Compound; Symmetry; Method; Remark; Formation energy [eV/atom]
ordered Ta0.75Nb0.25CoSi; P-43m; r2SCAN; -; -0.62
CuTlTe; P4/nmm; TM; doubtful: it includes the strain energy of another functional's geometry; -0.09
CuRh2Nb; P4/mmm; SevenNet-0 (machine-learned potential); -; -0.33
MgScRu; P-62m; r2SCAN+rVV10; doubtful: it includes the strain energy of another functional's geometry; -0.22
AgRb3Br2; I4/mmm; MS0; -; -1.24
ordered CuIn0.5Al0.5O2; C2/m; r2SCAN+rVV10; -; -1.78
ordered YTe0.5Se0.5; P4mm; OFR2; -; -1.64
Ba2H3Cl; P-3m1; SevenNet-0 (machine-learned potential); -; -1.12
Fe3PdB2; Fmm2; SevenNet-l3i5 (machine-learned potential); -; -0.19
Hf3N4; C2/m; r2SCAN; -; -1.99
K2SnH6; P-3m1; OFR2; -; -0.05
In2SrO4; Ama2; HSE06; doubtful: it includes the strain energy of another functional's geometry; -1.87